Computed values

At the DFT (r2SCAN) level, Ga2PSb (#160) (-2.4% biaxial strain in the (0001) plane) shows a cell length a of 4.003 Å, a cell length c of 40.66 Å, a ρ_calc of 5.159 g cm⁻³, a mean nearest-neighbour distance of 2.435 Å, a shortest Sb–neighbor distance in the first coordination shell of 2.539 Å and a maximum distance from Sb to its first-shell neighbors of 2.646 Å. According to hybrid DFT (HSE06), cobalt(II) orthovanadate (#2) has a frequency of the lowest Γ-point optical mode (negative values denote imaginary frequencies) of 72.16 cm^-1. At the DFT (r2SCAN) level, GeSi3 (#115) (-1.5% biaxial strain in the (001) plane) shows a strain energy of 5.309 meV atom⁻¹ and an avg. in-plane stress (+ = tension) of -2.758 GPa. At the optB88-vdW+U level, ScMn2Si2 (scandium manganese silicide) (#139) shows a magnetic moment of 0.66 Bohr magnetons per atom. According to PBEsol+DMFT, Ba2TiTaO6 (P4/mmm) (on the lattice of Ba2AlTaO6) has a maximum dynamically screened moment of a d shell in the paramagnetic state of 0.175 μ_B, a maximum short-time (τ = 0) d-shell moment of 1.232 μ_B and a quasi-particle mass in units of the bare band mass of 1.225. According to SevenNet-0 (machine-learned potential), layered hexagonal MgMoN2 (+6.75% shear strain between [0001] and [11-20]) has a strain energy of 13.40 meV atom⁻¹ and a shear stress component of 6.639 GPa. According to hybrid DFT (HSE06), scandium monotelluride (#194) (at 1.5 GPa) has a calculated E_g of 0.00 eV. According to DFT-PBEsol, Al3GaN2P2 (#156) (+4.5% biaxial strain in the (0001) plane, other dimensions held) has a strain energy of 43.93 meV atom⁻¹ and an avg. in-plane stress (+ = tension) of 9.278 GPa. At the DFT-PBEsol level, Na2O6TeTi (#146) shows a static k value of 11.1. According to PET-OMat-S (machine-learned potential), HfTi3Ga4Sb4 (hafnium titanium gallium antimonide) (#107) has a V/N of 20.0 Å³/atom. At the DFT (r2SCAN) level, scheelite-type barium tungsten oxide (+2.4% shear strain between [110] and [001]) shows a strain energy of 0.862 meV atom⁻¹ and a shear stress component of 0.683 GPa. According to DFT-PBEsol, Mg2CdHg4S7 (magnesium cadmium mercury sulfide) (#160) (+1.5% biaxial strain in the (0001) plane, other dimensions held) (remark: doubtful: the gap is so narrow that the bands may be crossed or inverted) has a calculated direct gap E_g,dir of 0.126 eV.